{"formula": "the first transition state in the aqueous cleavage of the Ti-O bond of Ti(OH)3-OTi(OH)3 (a cluster model of TiO2) by HF", "case": "no further explicit waters, etchant at 1 mol/L, a path on which the metal first binds the new group; at this point: Ti-F forms and H transfer", "xc": "ωB97M-V/SMD//B3LYP-D4", "Wiberg bond order between the central Ti and the leaving O": 0.77, "central Ti atomic charge (IAO) [e]": 1.52, "IAO atomic charge on the departing O atom [e]": -0.74, "Wiberg index of the developing Ti···F bond": 0.13}
{"formula": "amorphous In-Ga-Zn oxide (In:Ga:Zn = 5:1:6)", "case": "O atom (of a hydroxyl; neighbours Zn at 1.96 Å (which has 4 O), Zn at 1.99 Å (4 O), In at 2.18 Å (4 O); H at 1.008 Å; 1.01 Å from the defect) at interstitial H (charge +1; as a hydroxyl; nearest metals Zn at 2.4 Å, Zn at 2.4 Å, In at 2.6 Å, Ga at 2.7 Å and In at 2.9 Å)", "xc": "r²SCAN", "remark": "not checked against measurements; a learned potential made the glass; without the cell's charged background, about 0.2 eV higher per unit of positive charge; with the core hole its sign may differ", "O 1s binding energy shift in the initial-state approximation, relative to the O mean in the pristine film [eV]": 1.18, "O 1s binding energy shift in the initial-state approximation, relative to the same atom without the defect [eV]": 1.61}
{"formula": "Si–Si cleavage through H3PO4-assisted water attack on Si(SiH3)3-SiH3 (a molecular model of silicon) in aqueous solution", "case": "plus 3 explicit H2O, etchant conc. 1 M, proceeding associatively", "xc": "r²SCAN-D4/SMD//B3LYP-D4", "remark": "this method missed its lab check; in ωB97M-V/SMD it lies below a neighboring minimum, so is no barrier from that side", "ΔG(separated reactants → TS1) for Si-O formation with 2 H transfers at 25 °C [kJ/mol]": 140.5, "ΔG(TS3, 2 H transfers) vs. separated reactants at 25 °C [kJ/mol]": 146.6}
{"formula": "NiSi2", "sg": "Fm-3m", "case": "randomly placed Cl atoms on Si sites, 5.8 per 100 lattice sites, or 9% of the Si sites, atoms at rest, averaged over directions", "xc": "r²SCAN + Kubo-Greenwood on PBEsol geometries", "remark": "many defects may have changed form on relaxing", "ρ_res [μΩ·cm]": 136, "residual resistivity per unit defect concentration [μΩ cm per % of sites]": 23}
{"formula": "isolated Co atom adsorbed on Pt(111) covered by two pseudomorphic Ru overlayers", "xc": "transition-state theory on r²SCAN+rVV10", "remark": "not checked against measurements; the added element's arrangement is assumed", "hopping rate per path in the easiest direction at 25 °C [s⁻¹]": 1.2e+08, "hopping rate per path in the easiest direction at 100 °C [s⁻¹]": 9.8e+08, "hopping rate per path in the easiest direction at 250 °C [s⁻¹]": 1e+10, "hopping rate per path in the easiest direction at 400 °C [s⁻¹]": 3.8e+10}
{"formula": "hydroxylated monoclinic ZrO2(-111), with 4.5 bridging OH per nm²", "case": "reaction O-Zr(NEtMe)3* + OH → O-Zr(NEtMe)2(OH)* + NEtMe (ligand's substitution by a radical; following O-H* + Zr(NEtMe)4 → O-Zr(NEtMe)3* + HNEtMe; the grafted Zr is bonded to two O of the surface), 1.33 nm² cell", "xc": "ωB97M-V//r²SCAN+rVV10", "remark": "not checked against measurements", "ΔE_rxn from the separated reactants to the separated products [eV]": -1.77}
{"formula": "silicon-I", "case": "Li(i)-Au(Si), charge -1, spin 1/2, about C1 symmetry, nucleus: Si with 3 Si at 2.32 to 2.36 Å, 1 Au at 2.41 Å and 1 Li at 2.69 Å, 3.81 Å from the atom with the most spin", "xc": "PBEsol on HSE06 geometries", "Voronoi atomic spin population ρ [electrons]": 0.062}
{"formula": "O3 on the fluorinated (111) surface of bixbyite Y2O3 carrying 9.3 F atoms per nm²", "case": "adsorbed as the whole molecule, 0.52 per square nanometre", "xc": "r²SCAN+rVV10", "remark": "the gap nearly closes, so it's sensitive to the cell and method; one of several forms of this termination", "shortest O-Y bond length between adsorbate and surface [angstrom]": 2.40, "largest change in d(O–O) from the free to the adsorbed molecule [angstrom]": 0.064}
{"formula": "bare (10-10) surface of β-Si3N4", "case": "etch step SF6(g) → F (on 1 Si) + SF5 (near the surface, with no covalent bond to it), with the surface's N-Si and N-Si parted (SF6 breaking its S-F bond), cell area 1.32 nm²", "xc": "RPBE//r²SCAN+rVV10", "remark": "not checked against measurements", "adsorption energy ΔE_ads of the unreacted species (more negative = more strongly bound) [eV]": 0.15, "relative energy of the product (separated reactants = 0) [eV]": -2.47}
{"formula": "clean Si0.5Ge0.5(100)-p(2×2) surface with buckled dimers", "case": "one impact of a neutral 35 eV Ar atom, impacting along the normal, in-plane distances 0.80 Å from the uppermost Ge and 1.81 Å from an Ge 1.5 Å below the top, at 0 K, when the force on the projectile peaks", "xc": "RPBE on r²SCAN geometries", "remark": "not checked against measurements; one trajectory, not a mean", "potential energy change ΔE_pot from the resting slab and far-off projectile [eV]": 16.05}
{"formula": "freestanding HfO2 membrane with (001) faces and 6 cation layers, derived from the polar oIII polymorph (Pca2_1)", "case": "bulk polarization along c, 1×2 supercell (52 Å²) containing 1 Mg in place of Hf in the central layers and 1 O vacancy, with 2 OH⁻ bound to the positive termination and as many H⁺ to the negative", "xc": "LDA on r²SCAN+rVV10 geometries", "remark": "not checked against measurements; the doped film is only metastable; includes a lasting rearrangement of the host; includes a rearrangement of a face", "ΔE_sol for host + rock-salt MgO → Mg-doped host + monoclinic HfO2 [eV per Mg]": 0.577}
{"formula": "InAlP2", "sg": "#115", "case": "C(i)", "xc": "G₀W₀@r²SCAN + r²SCAN relaxation energies", "remark": "a lower state may be missing; a charge may not be stable; not converged with the cell's size; not checked against measurements", "(2+/+) level relative to the valence band maximum [eV]": 0.31}
{"formula": "the reaction CH2CHCCCHCHC* + O* → CHCHCCCHCHC* + OH* on Ir(100)", "xc": "optB88-vdW//rev-vdW-DF2", "remark": "the same calculation in rev-vdW-DF2 missed its lab check", "barrier height from the separately adsorbed reactants [eV]": 1.17}
{"formula": "bare zinc-blende ZnS(110)", "case": "intact adsorbed SiMe3Cl, adsorption density 0.82 nm⁻²", "xc": "r²SCAN on r²SCAN+rVV10 geometries", "adsorbate-induced vacuum level shift relative to the adsorbate-free surface [eV]": -0.92}
{"formula": "clean (111) surface of aluminum", "case": "Al atom (in C4H10AlO; bonded to O and C, and to 2 Al of the surface) of the adsorbed product of the step AlMe2(OiPr) → AlMe(OiPr)* + Me*, adsorption density 0.91 nm⁻²", "xc": "PBEsol ΔSCF on r²SCAN+rVV10 geometries", "remark": "its lab check passed, but had no case like this; the product may have lower forms", "Al 2p3/2 binding energy (referenced to the Fermi level, calibrated to one measured line) [eV]": 73.01, "ΔBE(Al 2p3/2) vs. the substrate peak [eV]": 0.37}
{"formula": "interstitial Sn in amorphous ZrB2", "case": "initially placed in the largest voids and relaxed, averaged over sites", "xc": "RPBE on r²SCAN geometries", "remark": "not checked against measurements; a learned potential made the glass", "incorporation energy with respect to bulk Sn [eV]": 1.95}
{"formula": "Mn_5 cluster on the clean Ta-terminated θ-TaN(0001) surface", "case": "most stable configuration found, no reaction with the surface", "xc": "GGA-PBEsol", "remark": "the same calculation in r2SCAN+rVV10 missed its lab check; a larger cell may hold a lower, longer shape", "energy gain per atom on clustering of isolated adatoms (positive if clustering is favourable) [eV]": 0.38, "adatom detachment energy (one atom, final state an isolated adatom) [eV]": 0.65, "binding energy per atom relative to free atoms (positive = bound) [eV]": 4.15, "fragmentation energy, N → 3 + 2 atoms, both fragments adsorbed [eV]": 0.60}
{"formula": "the reaction Al(N(CH3)2)3* → Al(N(CH3)2)2* + N(CH3)2* on Al-terminated RuAl(100) precovered with 22.3 Ru per nm²", "case": "1.61 nm² cell", "xc": "rev-vdW-DF2", "remark": "the program warned about an electronic state; the search may have missed a lower arrangement of the layer", "breaking Al-N bond distance at the TS [angstrom]": 2.66, "imaginary frequency of the transition state (magnitude, rigid slab) [cm⁻¹]": 211, "transition-state net Bader charge of the adsorbate [e]": 0.32, "change in forward activation energy on including zero-point energy [eV]": -0.05}
{"formula": "gaseous As(NEt2)2(OH)", "case": "name: bis(diethylamino)(hydroxy)arsine", "xc": "binary-encounter-Bethe (BEB) theory on Hartree-Fock orbitals with an ωB97M-V threshold", "remark": "not checked against measurements", "total electron-impact ionization cross section Q_ion(8 eV) [Å²]": 0.0588, "total electron-impact ionization cross section Q_ion(10 eV) [Å²]": 0.512, "total electron-impact ionization cross section Q_ion(12 eV) [Å²]": 1.23, "total electron-impact ionization cross section Q_ion(15 eV) [Å²]": 3.37, "total electron-impact ionization cross section Q_ion(20 eV) [Å²]": 9.60, "total electron-impact ionization cross section Q_ion(30 eV) [Å²]": 19.5}
{"formula": "Si2N2O", "sg": "Cmc21", "case": "N on O's site next to interstitial H, in its lowest form at each charge", "xc": "HSE", "remark": "the pair may not be bound; not checked against measurements", "(0/-2) charge transition level above the VBM at -1.5% hydrostatic volume change [eV]": 5.561, "(0/-2) charge transition level above the VBM at +1.5% hydrostatic volume change [eV]": 5.427, "(0/-2) charge transition level above the VBM at -2% biaxial strain in the (001) plane [eV]": 5.703, "(0/-2) charge transition level above the VBM at +2% biaxial strain in the (001) plane [eV]": 5.329, "(0/-2) charge transition level above the VBM at -1% strain under uniaxial stress along [100] [eV]": 5.556, "(0/-2) charge transition level above the VBM at +1% strain under uniaxial stress along [100] [eV]": 5.420}
{"formula": "amorphous Ga-Zn-O with Ga:Zn = 1:2", "case": "Zn atom (bonded to 3 O; to 4 O without the defect; 2.31 Å from the defect) at an O vacancy holding two H (charge +2; as one H on metal and a hydroxyl; the missing O was bonded to 1 Ga and 3 Zn; nearest metals Ga at 1.7 Å, Zn at 2.1 Å, Zn at 2.3 Å, Zn at 2.9 Å and Ga at 3.4 Å)", "xc": "r²SCAN", "remark": "such values missed their lab check; a learned potential made the glass", "⁶⁷Zn quadrupolar coupling constant C_Q [MHz]": 47.0, "quadrupolar asymmetry": 0.39}
{"formula": "bare Ni(111)", "case": "ordered monolayer of the thiol C11H24S (R-SH → RS* + ½ H2, R = undecyl), 5.5 molecules per nm², 2 per cell", "xc": "BEEF-vdW on rev-vdW-DF2 geometries", "remark": "this kind of calculation missed its lab check; such changes were mostly too negative", "work function shift relative to the uncoated surface [eV]": -1.70}
{"formula": "Ni3Si", "sg": "Pm-3m", "case": "dissolved Co, rich limits set by the pure elements or spontaneous vacancies, ignoring other compounds", "xc": "optB86b-vdW on r²SCAN geometries", "remark": "the same calculation in r2SCAN missed its lab check; this route is in doubt", "Q (V_Ni mechanism, equilibrium, Ni-rich, from the most stable site) [eV]": 2.66, "activation energy for Ni-vacancy-mediated diffusion at equilibrium under Si-rich conditions, referenced to the most stable site [eV]": 2.06}
{"formula": "gas-phase dissociation Mn(OH)(Me-amd) → Mn(OH) + Me-amd", "case": "Me-amd: N,N'-dimethylacetamidinato", "xc": "r²SCAN-D4//ωB97X-D3(BJ)", "remark": "not checked against measurements", "BDE(0 K) [eV]": 3.59}
{"formula": "amorphous ZrSiO4 network", "case": "one N2 molecule, at one cell's bottleneck, in a ring of 2 Zr, 3 Si and 5 O atoms, centred 1.85 Å from the nearest atom of the undisturbed glass, closest contact N to O 2.26 Å", "xc": "r²SCAN on r²SCAN+rVV10 geometries", "remark": "not checked against measurements; a learned potential made the glass", "permeation activation energy EP (maximum along the most favorable pathway through the glass, measured from the free gas) [eV]": 3.08, "migration barrier from the lowest-energy site to the highest saddle point on the most favorable path through the glass [eV]": 2.48}
{"formula": "the reaction Ni(cyclo[CCHCHCHCH])(CH2CHCH2)* → Ni(CH2CHCH2)* + cyclo[CCHCHCHCH]* on Ni/Si-terminated NiSi(010) (axes b < a < c)", "xc": "harmonic transition-state theory on r²SCAN+rVV10//rev-vdW-DF2", "remark": "the same calculation in rev-vdW-DF2 missed its lab check on barriers; an adsorbate's ring lies on the surface, and has nearly left its metal", "log₁₀ of the forward rate constant kf (s⁻¹) at 200 °C": 8.8, "log₁₀ of the forward rate constant kf (s⁻¹) at 300 °C": 9.6, "log₁₀ of the forward rate constant kf (s⁻¹) at 400 °C": 10.1}
{"formula": "interstitial H in amorphous InGaZnO4 (cooled at 3 K/ps)", "case": "mean over samples", "xc": "HISS + transition-state theory with r²SCAN prefactors", "remark": "a learned potential made the glass; the activation energy is too high, to judge by measurements", "log10 of the effective defect diffusivity in cm²/s at 100 °C, Fermi level at the conduction band minimum, including trapping at charge -1": -18.3, "log10 of the effective defect diffusivity in cm²/s at 200 °C, Fermi level at the conduction band minimum, including trapping at charge -1": -14.8, "log10 of the effective defect diffusivity in cm²/s at 300 °C, Fermi level at the conduction band minimum, including trapping at charge -1": -12.5}
{"formula": "amorphous Ga-Zn-O with Ga:Zn = 5:1", "case": "O atom (bonded to 2 Ga and 1 Zn; 1.75 Å from the defect) at interstitial H (charge -1; as a hydroxyl; nearest metals Ga at 2.3 Å, Ga at 2.6 Å, Ga at 2.7 Å, Zn at 3.0 Å and Ga at 3.2 Å)", "xc": "r²SCAN", "remark": "such values missed their lab check; a learned potential made the glass; metals trap two of the electrons; includes a lasting rearrangement of the glass", "¹⁷O quadrupole coupling C_Q (eQV_zz/h) [MHz]": -4.35, "quadrupolar asymmetry": 0.62}
{"formula": "isolated H atom on free-standing pristine single-layer 1H-MoS2", "case": "at the landing position", "xc": "r²SCAN+rVV10", "vertical distance from the central plane of the sheet [angstrom]": 2.67, "Bader charge q on the H atom [e]": 0.00, "site-projected magnetic moment of H inside its PAW sphere [Bohr magnetons]": 0.06, "shortest distance between the guest H and the S atoms of the sheet [angstrom]": 1.39, "largest shift in position of a sheet atom [angstrom]": 0.21, "total magnetization [Bohr magnetons]": 1}
{"formula": "gas-phase dissociative electron attachment e⁻ + Cr(CO)4(CNMe) → Cr(CO)3(CNMe)⁻ + CO", "case": "CNMe: methyl isocyanide", "xc": "B2GP-PLYP-D3(BJ)//ωB97X-D3(BJ)", "remark": "not checked against measurements; spin-contaminated", "reaction threshold energy from thermochemistry at 0 K [eV]": 0.66}
{"formula": "a single Pd adatom on bare AlN(10-10)", "xc": "GGA-PBEsol", "remark": "the same calculation in r2SCAN+rVV10 missed its lab check on metal adatoms", "atomic adsorption energy with respect to the isolated atom (negative means binding) [eV]": -3.061}
{"formula": "attack by two HF(aq) on the SiN_x model cluster SiH(OH)2-NHSiH3 with rupture of the Si–N bond", "case": "associative reaction path, 1 M etchant as a preformed complex, 3 added explicit waters", "xc": "ωB97M-V/C-PCM//B3LYP-D4", "remark": "this method missed its lab check; the change with temperature is unreliable; ωB97M-V's Si-N barriers are far below those from measured etch rates", "log10 of the per-bond transition state theory rate in s⁻¹ at 80 °C with 1 M preformed etchant complex": 4.1}